Simulation summary

Y₆TaO₁₂ (space group R3̄, #148) / r²SCAN / E_hull 20 meV/atom / cohesion energy 7.17 eV atom⁻¹ / density 5.85 g/cm3 / DFT+SOC formation energy -3.660 eV atom⁻¹
Ca₂RhIr₃Sn₄ (space group P4̄m2, #115), Ir-193 Mossbauer data / r²SCAN / average Mössbauer isomer shift (IS) referenced to iridium metal 0.07 mm/s
HfNb2Be9 (space group R-3m) / r²SCAN / main component Vzz of the EFG tensor at Hf -8.93 ×10²¹ V/m² / Hf quadrupolar asymmetry parameter ηQ 0.00 / modulus of the hafnium nuclear quadrupole coupling e²Qq/h 727 MHz / highest-frequency Hf NQR line 156 MHz / main component Vzz of the EFG tensor at Nb 4.29 ×10²¹ V/m² / Nb quadrupolar asymmetry parameter ηQ 0.00
Ti₂TaPtN (space group P4/mmm, #123) / r²SCAN / imaginary part of the interband dielectric function at 0.5 eV 37 / imaginary part of the interband dielectric function at 0.75 eV 42 / imaginary part of the interband dielectric function at 1 eV 37 / imaginary part of the interband dielectric function at 1.25 eV 30 / imaginary part of the interband dielectric function at 1.5 eV 26 / imaginary part of the interband dielectric function at 2 eV 23
La₂Rh₃IrGa₄ (space group P4̄m2, #115) / r²SCAN / imaginary part of the interband dielectric function at 0.5 eV 53 / imaginary part of the interband dielectric function at 0.75 eV 46 / imaginary part of the interband dielectric function at 1 eV 38 / imaginary part of the interband dielectric function at 1.25 eV 34 / imaginary part of the interband dielectric function at 1.5 eV 27 / imaginary part of the interband dielectric function at 2 eV 19
NaGaSeS (space group I2₁2₁2₁, #24) / r2SCAN+rVV10 / Bader volume averaged over Na sites 10.2 Å³ / Bader volume averaged over Ga sites 13.4 Å³ / Bader volume averaged over Se sites 38.3 Å³ / Bader volume averaged over S sites 33.8 Å³
LiPa₂PuS₄ (space group P2/m, #10) / HSE06 / computed band gap 0.00 eV
Ti₃Co₂Ir (space group P4/mmm, #123) / r²SCAN / ρλ figure of merit along the worst transport axis 31.8 ×10⁻¹⁶ Ω m² / spin polarization of the current 32 %
RbKNpBr₆ (space group P3̄1c, #163) / r2SCAN+U / Bader volume averaged over Rb sites 30.5 Å³ / Bader volume averaged over K sites 22.8 Å³ / Bader volume averaged over Np sites 19.6 Å³ / Bader volume averaged over Br sites 44.8 Å³
Na3Fe(SO4)3 (space group R-3) / r2SCAN+U / ratio of bulk to shear moduli (K/G) 2.31 / longitudinal speed of sound 4.96 km s⁻¹ / transverse sound velocity 2.60 km s⁻¹ / average elastic wave velocity vm 2.90 km s⁻¹ / Debye temperature 373 K / minimal lattice thermal conductivity (k_min) 1.1 W m-1 K-1
AuIrS2 (space group R-3m) / r²SCAN / ab-plane effective electron mass 0.46 m_0 / electron mass parallel to the c-axis 0.32 m_0
KPbPu₂Cl₈ (space group Pmmm, #47) / r2SCAN+rVV10 / E_form -2.20 eV atom⁻¹
ScHf₂ (space group C2/c, #15) / r²SCAN / modulus of the hafnium nuclear quadrupole coupling e²Qq/h 953 MHz / highest-frequency Hf NQR line 204 MHz
SrSc(PO₄)₂ (space group C2/m, #12) / r²SCAN / elastic constant C11 67.2 GPa / elastic constant C12 47.3 GPa / elastic constant C13 44.2 GPa / elastic constant C22 171 GPa / elastic constant C23 59.8 GPa / elastic constant C33 101 GPa
Y₃RuAl₃Sn₂ (space group P6̄2m, #189) / r²SCAN / optical absorption per unit volume of a small spherical particle in water between 400 and 700 nm 9.8 μm²/μm³ / optical absorption per unit volume of a small spherical particle in water between 700 and 1350 nm 4.2 μm²/μm³
K2SnTe3O12 (space group R-3m) / r²SCAN / E_hull 0.0 meV/atom / cohesion energy 3.97 eV atom⁻¹ / density 4.86 g/cm3 / DFT+SOC formation energy -1.413 eV atom⁻¹
PrFeGe3 (space group I4mm) / r²SCAN / praseodymium 5d density of states at the Fermi energy per eV per praseodymium atom 0.23 / iron 3d density of states at the Fermi energy per eV per iron atom 0.57 / germanium 4s density of states at the Fermi energy per eV per germanium atom 0.037 / germanium 4p density of states at the Fermi energy per eV per germanium atom 0.17
KHgRuBr6 (space group P312) / r2SCAN+rVV10 shifted to the HSE06 gap / static refractive index n(0) 2.09 / ε_inf 4.37 / refractive index at a wavelength of 589 nm 2.21 / long-wavelength Δn 0.208 / Δn(589 nm) 0.350 / threshold energy for direct absorption of 1 per micrometer 1.80 eV
C₂₂H₁₇N (space group C2, #5) / r2SCAN+rVV10 / elastic constant C44 4.1 GPa / elastic constant C55 7.3 GPa / elastic constant C66 2.3 GPa / elastic constant C15 -2.1 GPa / elastic constant C25 -0.4 GPa / elastic constant C35 0.0 GPa
BaAuSeF (space group Cmme) / r²SCAN / main component Vzz of the EFG tensor at Ba -5.36 ×10²¹ V/m² / Ba quadrupolar asymmetry parameter ηQ 0.61 / modulus of the barium nuclear quadrupole coupling e²Qq/h 30.6 MHz / highest-frequency Ba NQR line 16.2 MHz / main component Vzz of the EFG tensor at Se -26.2 ×10²¹ V/m² / Se quadrupolar asymmetry parameter ηQ 0.13
K₃Ag₃Ta₂S₈ (space group C2/c, #15) / r2SCAN+rVV10 / energy offset between the first and second valence bands 0.00 eV
YScZn₂Sn₂ (space group P6₃/mmc, #194) / r²SCAN / electron occupation of the 4d subshell per yttrium atom 2.6 / yttrium 4d band centre (filled states only, Fermi level at zero) -2.59 eV / electron occupation of the 3d subshell per scandium atom 1.9 / scandium 3d band centre (filled states only, Fermi level at zero) -1.99 eV / electron occupation of the 3d subshell per zinc atom 9.9 / zinc 3d band centre (filled states only, Fermi level at zero) -8.01 eV
PtAsP (space group P2₁3, #198) / r²SCAN / main component Vzz of the EFG tensor at As 6.75 ×10²¹ V/m² / As quadrupolar asymmetry parameter ηQ 0.00 / modulus of the arsenic nuclear quadrupole coupling e²Qq/h 50.8 MHz / highest-frequency As NQR line 25.4 MHz / main component Vzz of the EFG tensor at P 2.92 ×10²¹ V/m² / P quadrupolar asymmetry parameter ηQ 0.00
FrNi(CO₃)₂ (space group R3̄, #148) / r2SCAN+U / Bader volume averaged over Fr sites 41.6 Å³ / Bader volume averaged over Ni sites 8.5 Å³ / Bader volume averaged over C sites 3.1 Å³ / Bader volume averaged over O sites 14.2 Å³